DFT results

Q: What does PET-OMAD-S+D3(BJ) (machine-learned potential) give for ordered Mg0.625Zn0.375O in No. 160 (biaxially strained by -0.75% in the (0001) plane)?
A: The energy relative to the unstrained cell is 1.291 meV/atom and the mean in-plane stress, positive in tension is -2.983 GPa.

Q: What does PBE give for Ni3Y2LuSb3 in No. 156 (+1% [11-20] uniaxial strain)?
A: The energy relative to the unstrained cell is 0.844 meV/atom and the uniaxial stress, positive in tension is 1.333 GPa.

Q: What does LDA give for B2NP in R3m (+2% biaxial strain in the (0001) plane, other dimensions held)?
A: The energy relative to the unstrained cell is 11.39 meV/atom and the mean in-plane stress, positive in tension is 10.44 GPa.

Q: What does PET-OMat-S (machine-learned potential) give for PdAuBi8 in C222 (-3% biaxial strain in the (100) plane)?
A: The energy relative to the unstrained cell is 12.40 meV/atom and the mean in-plane stress, positive in tension is -2.355 GPa.

Q: What does MACE-MPA-0 (machine-learned potential) give for Sn4PbSeTe4 in No. 139 (biaxially strained by +2% in the (001) plane)?
A: The energy relative to the unstrained cell is 7.798 meV/atom and the mean in-plane stress, positive in tension is 1.851 GPa.

Task: estimate the LDA result for Ni2CoMn in No. 47 (biaxially strained by -1.6% in the (001) plane) (remark: not the ground state; doubtful).
Answer: energy relative to the unstrained cell 8.109 meV/atom and mean in-plane stress, positive in tension -8.057 GPa

Task: estimate the PET-MAD-S 1.6 (machine-learned potential) result for ordered Si2.5Ge0.5N4 in No. 6 (biaxially strained by +1.5% in the (001) plane).
Answer: energy relative to the unstrained cell 6.256 meV/atom and mean in-plane stress, positive in tension 6.204 GPa

Q: What does PBEsol give for Cd3Se2Te in P3m1 (+1% biaxial strain in the (0001) plane)?
A: The energy relative to the unstrained cell is 1.470 meV/atom and the mean in-plane stress, positive in tension is 0.780 GPa.